| Formula | Space group | Theory | Result |
|---|---|---|---|
| orthorhombic Zr₅Hf₅Sb₆ | Amm2 | DFT (r2SCAN) | abs(m_spin) on Zr (SOC) 0.20 μB; net spin moment with SOC 2.02 μB per formula unit |
| cubic Sr2NiWO6 | Fm-3m | r2SCAN+U | abs(m_spin) on Ni (SOC) 1.71 μB |
| monoclinic PuCuPb₂O₈ | C2/m | r2SCAN+U | abs(m_spin) on Cu (SOC) 0.66 μB; abs(m_spin) on Pu (SOC) 1.61 μB |
| AcSnRuO6 | P-31c | DFT (r2SCAN) | abs(m_spin) on Ru (SOC) 1.59 μB |
| RaCuO2 | Cmcm | DFT (r2SCAN) | abs(m_spin) on Cu (SOC) 0.45 μB |
| triclinic MnTlGe₂Br₈ | P1̄ | r2SCAN+U+rVV10 | abs(m_spin) on Mn (SOC) 4.00 μB; net spin moment with SOC 4.01 μB per formula unit |
| rhombohedral NpY₃Rb₃S₈ | R3̄m | r2SCAN+rVV10 | abs(m_spin) on Np (SOC) 2.78 μB |
| tetragonal Pt₆VY | P4/mmm | DFT (r2SCAN) | abs(m_spin) on V (SOC) 1.40 μB |
| AmO2(H2AsO4)2·H2O | C2/c | r2SCAN+rVV10 | abs(m_spin) on Am (SOC) 2.42 μB; net spin moment with SOC 2.88 μB per formula unit |
| monoclinic PtNi₃ | C2/m | DFT (r2SCAN) | abs(m_spin) on Pt (SOC) 0.28 μB; net spin moment with SOC 2.58 μB per formula unit |
| orthorhombic Au₂Y₃Si₃ | Cmcm | DFT (r2SCAN) | abs(m_spin) on Y (SOC) 0.13 μB; net spin moment with SOC 1.05 μB per formula unit |
| monoclinic CrFeTlS₃ | P2₁/m | DFT (r2SCAN) | abs(m_spin) on Fe (SOC) 3.19 μB; abs(m_spin) on Cr (SOC) 2.67 μB; abs(m_spin) on S (SOC) 0.14 μB; net spin moment with SOC 1.00 μB per formula unit |